Computed values

| Compound | Symmetry | System | Theory | Remark | Result |
|---|---|---|---|---|---|
| wurtzite AlN | - | Y incorporated on the Al sublattice paired with Be incorporated on the Al sublattice, charge 0, spin 1/2, about C1 symmetry, nucleus: N with 4 Al at 1.85 to 1.90 Å, 2.83 Å from the atom with the most spin | HSE06 hybrid DFT | - | isotropic ¹⁴N hfcc 0.93 MHz; axial part b of the ¹⁴N hyperfine interaction (A∥ = a_iso + 2b) 1.56 MHz; quadrupolar coupling constant C_Q for nitrogen-14 -0.25 MHz; η_EFG 0.53; Voronoi spin population of the atom 0.025 electrons; site-projected net spin of s character (PAW sphere) 0.001 electrons |
| monoclinic ZrO2 | - | N incorporated on the O sublattice paired with Al incorporated on the Zr sublattice, charge -1, spin 1/2, on the O site with 3 Zr at a mean 2.09 Å, about C1 symmetry, nucleus: N with 1 Al at 2.00 Å and 2 Zr at 2.20 to 2.22 Å, part of the defect and with the most spin | HSE06 hybrid DFT | this charge is never the stable one | isotropic ¹⁴N hfcc 19.8 MHz; axial part b of the ¹⁴N hyperfine interaction (A∥ = a_iso + 2b) 37.3 MHz; quadrupolar coupling constant C_Q for nitrogen-14 6.10 MHz; η_EFG 0.25; Voronoi spin population of the atom 0.884 electrons; site-projected net spin of s character (PAW sphere) 0.018 electrons |
| h-BN | - | Be incorporated on the B sublattice paired with Al incorporated on the B sublattice, at the measured lattice, charge +1, spin 1, about C1 symmetry, nucleus: N with 2 B at 1.42 Å and 1 Be at 1.55 Å, 2.54 Å from the atom with the most spin | HSE06 hybrid DFT | - | isotropic ¹⁴N hfcc 5.47 MHz; axial part b of the ¹⁴N hyperfine interaction (A∥ = a_iso + 2b) 3.27 MHz; quadrupolar coupling constant C_Q for nitrogen-14 -1.85 MHz; η_EFG 0.64; Voronoi spin population of the atom 0.133 electrons; site-projected net spin of s character (PAW sphere) 0.006 electrons |
| wurtzite GaN | P63mc | Fe on Ga's site next to interstitial F, charge -1, spin 5/2, about Cs symmetry, nucleus: N with 3 Ga at 1.88 to 1.96 Å and 1 Fe at 2.06 Å, 2.06 Å from the atom with the most spin | DD-PBE0 on HSE06 geometries | - | isotropic ¹⁴N hfcc 6.25 MHz; axial part b of the ¹⁴N hyperfine interaction (A∥ = a_iso + 2b) 1.37 MHz; quadrupolar coupling constant C_Q for nitrogen-14 -0.97 MHz; Voronoi spin population of the atom 0.166 electrons |
| α-Al2O3 | R-3c | Cu interstitial paired with N incorporated on the O sublattice, charge +2, spin 1, about C1 symmetry, nucleus: N with 4 Al at 1.90 to 2.03 Å and 1 Cu at 1.94 Å, part of the defect, 1.94 Å from the atom with the most spin | DD-PBE0 on HSE06 geometries | - | isotropic ¹⁴N hfcc 6.20 MHz; axial part b of the ¹⁴N hyperfine interaction (A∥ = a_iso + 2b) 12.4 MHz; quadrupolar coupling constant C_Q for nitrogen-14 4.40 MHz; Voronoi spin population of the atom 0.468 electrons |
| wurtzite ZnO | P63mc | Ag on Zn's site next to N on O's site, charge +1, spin 1/2, about Cs symmetry, nucleus: N with 1 O at 1.27 Å, 1 Zn at 1.99 Å and 1 Ag at 2.12 Å, part of the defect and with the most spin | DD-PBE0 on HSE06 geometries | this charge is never the stable one; the ground state is unsure | isotropic ¹⁴N hfcc 24.3 MHz; axial part b of the ¹⁴N hyperfine interaction (A∥ = a_iso + 2b) 30.9 MHz; quadrupolar coupling constant C_Q for nitrogen-14 2.30 MHz; Voronoi spin population of the atom 0.947 electrons |
| monoclinic HfO2 | P2_1/c | Sn incorporated on the Hf sublattice paired with N incorporated on the O sublattice, charge +2, spin 1/2, on the O site with 3 Hf at a mean 2.08 Å, about C1 symmetry, nucleus: N with 1 O at 1.39 Å and 2 Hf at 2.14 to 2.24 Å, part of the defect and with the most spin | DD-PBE0 on HSE06 geometries | - | isotropic ¹⁴N hfcc 31.8 MHz; axial part b of the ¹⁴N hyperfine interaction (A∥ = a_iso + 2b) 40.2 MHz; quadrupolar coupling constant C_Q for nitrogen-14 -7.13 MHz; Voronoi spin population of the atom 0.778 electrons |
| Si2N2O | Cmc2_1 | Ni incorporated on the Si sublattice, charge -1, spin 3/2, about C1 symmetry, nucleus: N with 2 Si at 1.68 Å and 1 Ni at 1.88 Å, 1.88 Å from the atom with the most spin, mean of 2 alike | HSE06 hybrid DFT | - | isotropic ¹⁴N hfcc 12.9 MHz; axial part b of the ¹⁴N hyperfine interaction (A∥ = a_iso + 2b) 2.06 MHz; quadrupolar coupling constant C_Q for nitrogen-14 -1.69 MHz; η_EFG 0.08; Voronoi spin population of the atom 0.195 electrons; site-projected net spin of s character (PAW sphere) 0.015 electrons |
| beta-Si3N4 | - | Ag incorporated on the Si sublattice, charge -1, spin 1, about Cs symmetry, nucleus: N with 3 Si at 1.72 to 1.74 Å, 4.62 Å from the atom with the most spin | PBEsol on HSE06 geometries | - | isotropic ¹⁴N hfcc 3.26 MHz; axial part b of the ¹⁴N hyperfine interaction (A∥ = a_iso + 2b) 1.37 MHz; quadrupolar coupling constant C_Q for nitrogen-14 -1.90 MHz; Voronoi spin population of the atom 0.052 electrons |